crystal  case  functional  quadrupole coupling eQVzz/h of ²⁷Al [MHz]  field-gradient asymmetry η  net spin on the atom (in its Voronoi cell) [electrons]  net s spin on the atom (in its PAW sphere) [electrons]  net p spin on the atom (in its PAW sphere) [electrons]  net d spin on the atom (in its PAW sphere) [electrons]
w-aluminum nitride  Hf replacing Al complexed with Sc replacing Al, charge -1, spin 1, about Cs symmetry, nucleus: Al with 4 N at 1.80 to 1.91 Å, 3.2 Å from the atom with the most spin, mean of 2 alike  HSE06 hybrid DFT  -4.58  0.87  0.014  0.003  0.004  0.002